DFT results

Calculations on BiGaNi<sub>2</sub>Hf<sub>2</sub> [P-4m2, tetragonal] (nonmagnetic calculation) with r²SCAN yield a formation energy of -0.51 eV atom⁻¹.
Calculations on TaTlF<sub>6</sub> [R-3, rhombohedral] with HSE yield a formation energy of -3.11 eV atom⁻¹.
Calculations on K<sub>2</sub>S<sub>2</sub>O<sub>5</sub> [P2<sub>1</sub>/m, monoclinic] with r²SCAN yield a formation energy of -1.69 eV atom⁻¹. Measurements on it find a formation enthalpy of -1517.5 kJ/mol (K0_1 type, 298 K).
With r2SCAN+D4, we obtain for VCO<sub>4</sub> [C2/m, monoclinic] a formation energy of -1.89 eV atom⁻¹.